## LiSn (space group P2/m)
r2SCAN meta-GGA results
electrons per atom (filled shells, Sn 5s): 1.6
band centre from the Fermi level (filled shells, Sn 5s): -7.13 eV
electrons per atom (filled shells, Sn 5p): 3.0
band centre from the Fermi level (filled shells, Sn 5p): -2.65 eV